First-principles data

| Crystal | Space group | Case | Method | Result |
|---|---|---|---|---|
| HfZrO4 | Pc | vacancy of Hf next to interstitial H, polar orthorhombic phase, Hf and Zr in alternate (001) planes, charge -3, C1 symmetry | r2SCAN | H–O bond length at the defect 0.967 Å; H···O distance from the defect H atom to the nearest acceptor it points toward 2.36 Å; total magnetic moment (spin contribution) 0 μB |
| wurtzite ZnO | P63mc | Sn on Zn's site next to interstitial H, charge +1, Cs symmetry | RPBE at r2SCAN's lattice | H–O bond length at the defect 0.982 Å; H···O distance from the defect H atom to the nearest acceptor it points toward 2.094 Å |
| monoclinic HfO2 | P21/c | interstitial H, charge +1, C1 symmetry | r2SCAN | H–O bond length at the defect 0.979 Å; H···O distance from the defect H atom to the nearest acceptor it points toward 1.929 Å; total magnetic moment (spin contribution) 0 μB |
| β-Ga2O3 | C2/m, no. 12 | H interstitial adjacent to a Be substitutional on Ga (H_{i}–Be_{Ga}), q = 0, 4-coordinate Ga site, point group Cs | HSE06 at r2SCAN's lattice | H–O bond length at the defect 0.965 Å; H···O distance from the defect H atom to the nearest acceptor it points toward 2.277 Å; average Be–O bond length over 2 bonds to the defect Be 1.603 Å |
| sapphire (Al2O3) | - | H interstitial adjacent to a vacancy on the Al sublattice (H_{i}–V_{Al}), charge state -2, C1 symmetry | HSE06 at r2SCAN's lattice | H–O bond length at the defect 0.982 Å; H···O distance from the defect H atom to the nearest acceptor it points toward 2.148 Å |
| cassiterite (SnO2) | - | H interstitial adjacent to an In substitutional on Sn (H_{i}–In_{Sn}), charge state 0, C1 symmetry | PBEsol at r2SCAN's lattice | H–O bond length at the defect 1.007 Å; H···O distance from the defect H atom to the nearest acceptor it points toward 1.915 Å |
| monoclinic ZrO2 | P21/c | Y on Zr's site next to interstitial H, charge 0, C1 symmetry | RPBE at r2SCAN's lattice | H–O bond length at the defect 0.980 Å; H···O distance from the defect H atom to the nearest acceptor it points toward 1.952 Å |